Q: What does rSCAN give for a neutral Sr vacancy in Sr2Pt3PdAl4 in P-4m2 (30-atom cell, from the pure elements) (remark: doubtful: it includes the strain energy of another functional's geometry)?
A: The defect formation energy is 3.2 eV.

Task: estimate the HSE result for a Pt_{Na} center (site 1 of 2) in Na₂Li₂NpO₅ in Cm (1 in 8) (remark: doubtful: the cells may be in different spin or electronic states, so their differences needn't come from the stated change).
Answer: calculated widest gap near the Fermi level 1.849 eV, calculated gap between filled and empty levels 0.378 eV and largest spin moment on one atom 1.357 μB

Task: estimate the r²SCAN+SOC result for a Cd_{Mg} center (site 1 of 2) in SrMg₂Rh in R3m (1 in 16).
Answer: density of states within about 0.4 eV of the Fermi level 0.469 states/eV per atom

Q: What does GGA-PBEsol give for a neutral Co vacancy in CoPt2Ni in Pmm2 (32-atom cell, from the pure elements)?
A: The defect formation energy is 1.6 eV.

Task: estimate the GGA-PBEsol result for the (110) surface of Hf₅Mn₄Ga in P4/mmm (6.7 Å film).
Answer: work function 4.4 eV

Q: What does r²SCAN give for the (100) surface of ScMnPt₂ in I4/mmm (6.1 Å film)?
A: The surface energy is 1.6 J/m2.

Task: estimate the r²SCAN+SOC result for a sheet of Na2UI6 in R-3 (1 layer).
Answer: largest spin moment on one atom 2.115 μB and largest orbital moment on one atom, in size 1.025 μB

Q: What does r²SCAN give for a Zr_{Ta} center in TaNbW₂ in F-43m (12.5% Zr)?
A: The density of states within about 0.4 eV of the Fermi level is 0.728 states/eV per atom.

Q: What does r²SCAN give for a Mo_{Ta} center in TaTi₃Si₂Ge₂ in Pmm2 (1 in 4)?
A: The substitution energy is 0.3 eV.

Q: What does r²SCAN+rVV10 give for Si substituting for S in 1T-TiS2 in P-3m1 (1 in 18)?
A: The lattice constant a is 3.395 Å, the lattice constant c is 5.648 Å, the mean distance from the doped site to its 3 nearest neighbours is 2.349 Å and the change in volume per atom is -2.480 %.

Q: What does BEEF-vdW give for a Ni_{Co} center in LaCoC₂ in Cc (1 in 8)?
A: The substitution energy is 0.0 eV.

Q: What does N12 give for a V_{Ga} (q = 0) center in CaAg₃Ga₂ in P6/mmm (36-atom cell, from the pure elements) (remark: doubtful: it includes the strain energy of another functional's geometry)?
A: The defect formation energy is 1.1 eV.

Task: estimate the GGA-PBEsol result for a Sr_{Y} center in YPtPdIn in P6₃mc (1 in 8).
Answer: density of states within about 0.4 eV of the Fermi level 0.520 states/eV per atom

Q: What does HSE give for a Ge_{Ta} center in β-ditantalum nitride (16.7% Ge)?
A: The density of states within about 0.4 eV of the Fermi level is 0.281 states/eV per atom.

Task: estimate the GGA-PBEsol result for Na₃LiNpO₅ in Cm.
Answer: calculated band gap 0.7 eV

Task: estimate the HSE06+D3 result for an ultrathin sheet of HfNAt in Pmmn (1 layer).
Answer: mean distance to the nearest neighbour 2.421 Å, height between the outermost atoms 6.382 Å, lattice constant a 3.731 Å and lattice constant b 4.081 Å